Simulation summary

(Ag₀.₃₇₅Cu₀.₆₂₅)₂CdSiS₄ [Pmn2₁, no. 31], statistically disordered mixed crystal by HSE06 → calculated electronic band gap E_g with SOC included 2.23 eV, calculated E_g bowing factor 0.19 eV
InTa0.1Nb0.9O4 [P2/c], random alloy by HSE06 → calculated electronic band gap E_g with SOC included 4.84 eV, calculated minimum direct band gap 4.98 eV, calculated E_g bowing factor 0.27 eV
Mo(Te₀.₉₆₆₅O₀.₀₃₃₅)₂ [P6₃/mmc, no. 194], statistically disordered mixed crystal by HSE06 → calculated electronic band gap E_g with SOC included 1.20 eV, calculated minimum direct band gap 1.42 eV, calculated E_g bowing factor 0.86 eV
Cu3Sb0.375As0.625S4 [I-42m], random alloy by HSE06 → calculated electronic band gap E_g with SOC included 0.60 eV, calculated minimum direct band gap 0.69 eV, calculated E_g bowing factor 0.06 eV
Ge0.619Si0.381O2 [P42/mnm], random alloy by HSE06 → calculated electronic band gap E_g with SOC included 4.77 eV, calculated E_g bowing factor 1.95 eV
AgGaHg₂Se₄ [I4̄2m, no. 121] by r2SCAN+rVV10 → calculated electronic band gap E_g with SOC included 0.00 eV
Sc₀.₂₅Bi₀.₇₅VO₄ [I4₁/amd, no. 141], statistically disordered mixed crystal by HSE06 → calculated electronic band gap E_g with SOC included 3.75 eV, calculated E_g bowing factor 1.45 eV, bowing parameter with spin-orbit coupling 1.60 eV
Lu0.625Bi0.375VO4 [I41/amd], random alloy by HSE06 → calculated electronic band gap E_g with SOC included 4.05 eV